Computed values

| formula | symmetry | system | theory | remark | result |
|---|---|---|---|---|---|
| alpha-quartz SiO2 | P3221 | B on Si's site next to C on O's site, in its lowest form at each charge | r2SCAN | not checked against measurements | lowest principal value of the elastic dipole (positive if it expands the crystal) (charge +1, Fermi level at the valence band top) -15.3 eV; middle principal value of the elastic dipole (positive if it expands the crystal) (charge +1, Fermi level at the valence band top) -1.9 eV; highest principal value of the elastic dipole (positive if it expands the crystal) (charge +1, Fermi level at the valence band top) 9.3 eV |
| polar orthorhombic hafnium oxide | Pca2_1, No. 29 | H_i–N_O complex, C1-symmetric defect at the 4-fold O site, q = -2 | PBEsol at r²SCAN's lattice | - | mean distance from H to 2 Hf neighbours (for the defect's H) 2.003 Å; mean distance from N to 4 Hf neighbours (for the defect's N) 2.119 Å |
| layer of adsorbed NH2 on the Si-terminated PtSi(011) slab (axes labelled so that b < a < c) | - | 1.58 nm² surface supercell | rev-vdW-DF2 | - | work function (0.6 per nm²) 4.78 eV; mean Bader charge per adsorbate (0.6 per nm²) -0.71 e; work function (2.5 per nm²) 4.16 eV; mean Bader charge per adsorbate (2.5 per nm²) -0.72 e; work function (5.1 per nm²) 3.74 eV; mean Bader charge per adsorbate (5.1 per nm²) -0.73 e |
| bare Mo(110) slab | - | reaction Ru(EtCp)2 → C14H17Ru* + H* (by C-H scission; Ru(EtCp)2 = bis(ethylcyclopentadienyl)ruthenium), 1.12 nm² surface unit cell, gas-phase pressure of 10 Pa | transition-state theory on optB88-vdW//r²SCAN+rVV10 | r2SCAN+rVV10 missed its lab check on sticking probabilities; crowded by its periodic images; the adsorbed molecule has a nearly broken bond | log10 of the net rate per site in s⁻¹, ignoring competing reactions (150 °C) 4.2; log10 of the net rate per site in s⁻¹, ignoring competing reactions (250 °C) 4.1; log10 of the net rate per site in s⁻¹, ignoring competing reactions (350 °C) 4.1; log10 of the net rate per site in s⁻¹, ignoring competing reactions (450 °C) 4.1 |
| aqueous-phase B–F bond scission of [B(OH)3-F]⁻ by OH⁻ | - | dissociative reaction path, 1 M etchant, 3 added explicit waters | DLPNO-CCSD(T)/CBS//B3LYP-D4 plus ωB97M-V/SMD solvation | this method missed its lab check; continuum solvation is poor at so high a charge | Gibbs energy barrier at 25 °C (largest rise from the reactants or any minimum reached first) 66.2 kJ/mol; log10 of the Eyring rate per bond in s⁻¹ (25 °C, 1 mol/L of etchant) 1.2 |
| reaction Ti(N(CH3)2)3Cp(g) + 2 Al(CH3)2Cl(g) + 15/2 H2(g) → TiAl(s) + Al(CH3)Cl2(g) + 3 HCN(g) + 11 CH4(g) | - | - | r²SCAN+rVV10//rev-vdW-DF2 | this method missed its lab check, putting depositions too far uphill | electronic reaction energy -2.82 eV; reaction free energy with each gas at 1 bar (200 °C) -5.51 eV; reaction free energy with each gas at 1 bar (300 °C) -6.19 eV; reaction free energy with each gas at 1 bar (400 °C) -6.84 eV |
| IrAl | Pm-3m | jump of one host Ir atom into a neighboring Ir vacancy, 2.99 Å jump with fractional vector 1, 0, 0 | RPBE | not checked against measurements | energy barrier 4.47 eV |
| bulk ruthenium | P63/mmc | etch reaction Ru(s) + 4 CO(g) → Ru(CO)4(g) | rev-vdW-DF2//r²SCAN+rVV10 | only r2SCAN+rVV10 has a lab check's verdict | overall reaction energy per atom removed -1.98 eV |
| iridium (Ir) | Fm-3m, No. 225 | osmium on an iridium site at a coherent twin boundary (CTB) on (111) | r2SCAN | not checked against measurements | segregation energy (on the site nearest the fault plane, negative if bound) -0.040 eV |
| regular O atom near the interface of amorphous Al2O3 on β-Ga2O3(-201) | - | 5.0 Å into the amorphous Al2O3 from interface 1, total charge +1, reaction: O-H → H on another O, sought towards the channel's middle | HISS + transition-state theory with a kT/h prefactor | one path at one site in one model; the products have a lower arrangement; not checked against measurements | log10 of the zero-point-corrected reverse rate per second (at 125 °C) 6.9; log10 of the zero-point-corrected reverse rate per second (at 400 °C) 9.6 |
| rutile germanium dioxide | P4_2/mnm, No. 136 | point defect Al_Ge, charge state -1, free-carrier scattering neglected, defect concentration 1 × 10²⁰ cm⁻³ | r²SCAN + T-matrix and Boltzmann transport | this method missed its lab check on dopants that give free carriers; the defect's scattering is probably a little low | mean phonon-defect scattering rate from the force-constant change alone (1.5 THz) 0.029 ns⁻¹; mean phonon-defect scattering rate from the force-constant change alone (2 THz) 0.081 ns⁻¹; mean phonon-defect scattering rate from the force-constant change alone (3 THz) 0.49 ns⁻¹; mean phonon-defect scattering rate from the force-constant change alone (4 THz) 2.4 ns⁻¹; mean phonon-defect scattering rate from the force-constant change alone (6 THz) 13 ns⁻¹; mean phonon-defect scattering rate from the force-constant change alone (8 THz) 20 ns⁻¹ |
| N_O defect in amorphous InGaZnO4 with a low mass density of 4.75 g cm⁻³ | - | at an O site with original bond lengths of 1.95, 2.00 and 2.05 Å (Zn–O) and 2.06 Å (In–O) | HSE06 | a learned potential made the glass; not checked against measurements, and a related check on crystals missed; one site in one model | reaction energy of filling the O vacancy (negative if favourable) (from ½N2, charge 0 when empty and -1 when filled, Fermi level at the conduction band minimum) 0.82 eV; reaction energy of filling the O vacancy (negative if favourable) (from ½N2, charge +2 when empty and -1 when filled, Fermi level at the conduction band minimum) 0.49 eV |
| elementary step CH2NCH2* → CH2NCH* + H* on β-Mo2N(001) (Mo/N termination) | - | - | optB88-vdW//rev-vdW-DF2 | not checked against measurements; the program warned about an electronic state | reaction energy (each species adsorbed separately) -0.10 eV |
| MoCl2* on Si-terminated Mo3Si(110) | - | - | rev-vdW-DF2 | - | net Bader charge on the adsorbate -0.50 e; work function change on adsorption (one adsorbate per 1.35 nm²) 0.23 eV; highest harmonic wavenumber of the adsorbate 306 cm-1 |
| aqueous-phase Ge–H bond breaking by F⁻ attack on a GeH(GeH3)2–H cluster representing germanium | - | extra explicit H2O: 3, etchant: 1 mol/L, pathway: direct, no adduct | DLPNO-CCSD(T)/CBS//B3LYP-D4 plus ωB97M-V/SMD solvation | this method missed its lab check | Gibbs energy of the reactant complex relative to the separated reactants (25 °C) 35.9 kJ/mol; Gibbs energy of the transition state relative to the separated reactants (Ge-F forms, Ge-H breaks and H transfer, 25 °C) 192.9 kJ/mol; Gibbs energy of the product complex relative to the separated reactants (25 °C) 70.1 kJ/mol |
| gas-phase reaction C6H5NH2 + Si(OCH3)(OSiH3)3 → CH3OH + Si(OSiH3)3(NHC6H5) | - | second reactant: a molecular model of a methoxy group; surface modeled: silica | ωB97X-D3(BJ) | - | reaction entropy at 298 K and 1 bar -32.0 J/(mol K); zero-point contribution to the reaction enthalpy -1.0 kJ/mol |
| dissociation of adsorbed CH3NH2 into adsorbed CH2NH2 and H on Ni(111) | - | - | harmonic transition-state theory on r²SCAN+rVV10//rev-vdW-DF2 | the same calculation in rev-vdW-DF2 missed its lab check on barriers | log10 of the forward rate constant in s⁻¹ (200 °C) 4.2; log10 of the forward rate constant in s⁻¹ (300 °C) 5.6; log10 of the forward rate constant in s⁻¹ (400 °C) 6.6; log10 of the backward rate constant in s⁻¹ (300 °C, per site at unit coverages) 6.6; log10 of the reaction probability per collision from the gas (300 °C) -0.8 |
| amorphous Si3N4, surface groups: 4.3 NH2/nm² + 4.3 NH/nm² | - | reaction [C2H3O2]* + Hf(MeCp)2Me(OMe) → Me* + [C2H3O2]Hf(MeCp)2(OMe) (Hf(MeCp)2Me(OMe) = methoxo(methyl)bis(methylcyclopentadienyl)hafnium) at a full inhibitor layer of acetic acid (bound by AcOH + NH2* → C2H3O2* + NH3; 4.3 per nm²), 1.16 nm² surface unit cell, gas-phase pressure of 10 Pa | transition-state theory on ωB97M-V//r²SCAN+rVV10 | not checked against measurements; an unconfirmed saddle; its edge-sharing tetrahedra may be unusually reactive; one patch of a glass that a learned potential made; the slab has a lower form; with estimated vibrations | log10 of the rate constant of the reaction from the adsorbed state in s⁻¹ (250 °C) -16.4 |
| Σ5 (740)/(810) asymmetric tilt grain boundary with a [001] tilt axis in FCC Cu | - | - | RPBE | the same calculation in r2SCAN missed its lab check | grain boundary energy 0.823 J/m² |
| amorphous In-Ga-Zn oxide (In:Ga:Zn = 2:1:1) | - | Zn atom (bonded to 4 O; 2.45 Å from the defect) at interstitial H (charge -1; as H on metal; nearest metals In at 1.7 Å, In at 2.1 Å, Zn at 2.5 Å, In at 3.2 Å and In at 3.4 Å) | LAK on r²SCAN geometries | such values missed their lab check; a learned potential made the glass; usually not the lowest form at this charge; includes a lasting rearrangement of the glass | quadrupole coupling C_Q of ⁶⁷Zn -15.9 MHz |
| (111)-oriented bixbyite In2O3 with a bare surface | - | surface In atom (bonded to 5 O, and to Cl of the adsorbate; 1.0 Å below the adsorbate-free surface's top heavy atom; one of 2 alike) beside the adsorbed product of the step HfCl4 → HfCl3* + Cl*, at a coverage of 0.56/nm² | PBEsol ΔSCF on r²SCAN+rVV10 geometries | its lab check passed, but had no case like this; its calibration, in a metal, may not carry over; the product may have lower forms | core-level In 3d5/2 binding energy (from the vacuum level of the adsorbate-free surface, calibrated to one measured line) 449.39 eV |
| gaseous WCl5, the monomer of W2Cl10 | - | from the crystal with space group P-1, 1 formula unit per primitive cell, hypothetical packing copied from the Mo analogue | rev-vdW-DF2 | - | dipole moment 0.57 D; lowest harmonic wavenumber 39 cm-1 |
| amorphous Al2O3 with 7.2 OH per nm² | - | reaction O-H* + Hf(OtBu)4 → O-Hf(OtBu)3* + tBuOH (Hf(OtBu)4 = tetrakis(tert-butoxo)hafnium), 2.22 nm² cell | ωB97M-V//r²SCAN+rVV10 | r2SCAN+rVV10 missed its lab check on barriers; an approximate top, which may be no true saddle; one patch of a glass that a learned potential made; other bonds change too; the slab has a lower form | transition-state energy (relative to the separated reactants) -2.21 eV |
| gas-phase dissociative ionization e⁻ + AlMe2(nBu) → AlMe2 + nBu⁺ (rearranged) + 2 e⁻ | - | - | CCSD(T)//ωB97X-D3(BJ) | not checked against measurements | thermochemical threshold energy at 0 K 10.51 eV |